{"formula": "NiSi2", "sg": "Fm-3m, no. 225", "case": "randomly distributed C_Si substitutional defects, 9% of Si sites, equivalent to 5.8 per 100 total lattice sites", "xc": "r²SCAN on PBEsol geometries", "remark": "many defects may have changed form on relaxing", "rough share of the projected density of states at the Fermi level (on Ni) [%]": 66, "rough share of the projected density of states at the Fermi level (on Si) [%]": 28, "rough share of the projected density of states at the Fermi level (on C) [%]": 6}